compound; symmetry; case; functional; remark; magnetic moment [μB per atom]; expt.
alpha-bismuth ferrite; -; -1% [0001] uniaxial strain; PBEsol; -; 0.00; BiFeO3 (perovskite): saturation moment per atom 0.01 μB (in a saturating field, 5 K, weak ferromagnetism of canted antiferromagnet, epitaxial film, SQUID magnetometry)
Pd2CoAu; P4/mmm; -; PBEsol; -; 0.64; -
TiNiIrSn; I-4m2; cell parameters taken from TiIrRhSn; r²SCAN+rVV10; -; 0.25; -
MnCoZn4; P4/mmm; -; WC; -; 0.42; -
Fe8Ga; I4/mmm; -; r²SCAN+rVV10; -; 2.31; -
Fr2MoCuI6; Fm-3m; under an applied pressure of 1.5 GPa; WC; not the ground state; 0.30; -
K2VI3F; Immm; -; r2SCAN; -; 0.43; -
SmAs2O4Br; P4/mmm; -; mBEEF; -; 0.62; -
Ti4NbCo3; P4/mmm; -; r2SCAN; -; 0.31; -
Fe4RuIrAl6; I4/mmm; -; PBEsol; -; 0.25; -
TiBiS2; P-6m2; -; r²SCAN+SOC; -; 0.21; -
AgMn2InTe4; I-42m; -1.5% (001) biaxial strain; PBEsol+U; -; 0.00; -